Calculated properties

| crystal | space group | case | method | remark | result |
|---|---|---|---|---|---|
| H2S adsorbed on bare Pd(111) | - | coverage 0.95 per nm², intact | vdW-DF2 | the same calculation in r2SCAN+rVV10 missed its lab check | adsorption energy (negative if bound) -0.63 eV |
| B-doped wurtzite AlN (16.7% of cations replaced), dopants in full columns along [0001] | - | stress-free, Al40B8N48 cell | r2SCAN+rVV10 | the same calculation in HSE06 missed its lab check | calculated band gap (counting any defect levels) 5.15 eV |
| zinc-blende gallium(III) arsenide | - | Nb_Ga | HSE06 | - | zero phonon line (electron capture at charge +1) 1.09 eV; relaxation energy (electron capture at charge +1) 0.13 eV; mean phonon energy (electron capture at charge +1) 26 meV; lower bound on the Huang Rhys factor (electron capture at charge +1) 4.9; classical barrier to nonradiative capture (electron capture at charge +1) 1.80 eV; emission peak if radiative (electron capture at charge +1) 0.96 eV |
| clean (-111)-oriented monoclinic ZrO2 surface | - | C atom (bonded to H, N and C; one of 2 alike) of intact adsorbed pyridine, coverage 0.75 per nm² | r2SCAN on r2SCAN+rVV10 geometries | - | Bader charge of C (ground state) 0.44 e; Bader charge of C (with the core hole, counting its charge) -0.71 e; adsorbate's gain of Bader electrons with the core hole (which overstates the charge transfer) 0.17; range of the initial-state C 1s shifts over the like atoms (highest less lowest) 0.08 eV |
| CHCHCC(ads) → CHCC(ads) + CH(ads) on Cu(111) | - | - | RPBE//rev-vdW-DF2 | not checked against measurements | reaction energy (each species adsorbed separately) 1.65 eV |
| the reaction Al(C2H5)(Cp)* → Al(C2H5)* + (Cp)* on Al-terminated θ-CuAl2(001) | - | - | harmonic transition-state theory on optB88-vdW//rev-vdW-DF2 | the same calculation in rev-vdW-DF2 missed its lab check on barriers; the saddle has no imaginary mode on a rigid slab | log10 of the backward rate constant in s⁻¹ (300 °C, per site at unit coverages) 9.9 |
| monoclinic hafnium dioxide | P21/c | Br_O, charge +3, on the O site with 3 Hf at 2.04 to 2.14 Å, atom: Hf with 6 O at 1.99 to 2.30 Å and 1 Br at 2.55 Å, 2.4 Å from the defect | PBEsol ΔSCF on r2SCAN geometries | such values missed their lab check, which had only other elements; the frozen core may make Hf's shifts 10 to 20% too large | core-level Hf 4f binding-energy shift (relative to the perfect crystal) 0.74 eV |
| HfCl4 on a 2×2 InP(100) surface terminated in P dimers, one H per dimer | - | coverage 0.72 per nm², intact | r2SCAN+rVV10 | - | shortest bond from adsorbate Hf to surface P 2.65 Å; largest change in Hf-Cl bond length on adsorption 0.151 Å |
| hybrid organosilica glass (SiCOH) with CH2 substituted for one in four bridging oxygens (simulation cell Si32C16O48H32) | - | one NH3 molecule, at one cell's bottleneck, in a ring of 9 Si, 3 C and 6 O atoms, centred 2.07 Å from the nearest atom of the undisturbed glass, closest contact H to O 1.94 Å | PBE0-D3(BJ) on r2SCAN+rVV10 geometries | not checked against measurements; the glass is a bond-switching model | barrier to permeation (highest point of the easiest path through the glass, relative to the free gas) 0.29 eV; barrier to diffusion (highest point of the easiest path through the glass, relative to the lowest site) 0.78 eV |
| SiH3Cl on Mo(321) | - | - | detailed balance with unit sticking on rev-vdW-DF2 | this method missed its lab check on binding energies; some starts fell apart, so it may be short-lived | log10 of the desorption rate constant in s⁻¹ (200 °C) -7.8; log10 of the desorption rate constant in s⁻¹ (300 °C) -3.6; log10 of the desorption rate constant in s⁻¹ (400 °C) -0.7 |
| InGaZnO4 (amorphous, low density, 5.24 g/cm³) | - | O atom (bonded to 2 In and 1 Zn; 3.45 Å from the defect) at an O vacancy holding one H (charge -1; as H on metal; the missing O was bonded to 1 In, 1 Ga and 1 Zn; nearest metals In at 1.5 Å, Ga at 1.7 Å, Zn at 1.9 Å, Zn at 3.4 Å and Zn at 3.4 Å) | r2SCAN | not checked against measurements; a learned potential made the glass; metals trap two of the electrons, and in HSE06 such forms are almost never as stable as charge +1; without the cell's charged background, about 0.2 eV higher per unit of positive charge; with the core hole its sign may differ | initial-state O 1s binding-energy shift (relative to its element's mean in the defect-free film) -0.46 eV; initial-state O 1s binding-energy shift (relative to the same atom without the defect) -0.26 eV |
| O vacancy with 2 added H atoms near the amorphous HfO2/amorphous InGaZnO4 interface | - | 6.3 Å into the amorphous InGaZnO4 from interface 1 | HISS | one site in one model; the glass itself may hold the carrier; the passivant doesn't stay bonded at the defect; a nearby site is lower; a lower state of another sort isn't counted; includes a wider rearrangement of the stack; the same calculation in HSE06 missed its lab check | transition level above valence band of amorphous InGaZnO4 (+4/+2) 2.92 eV |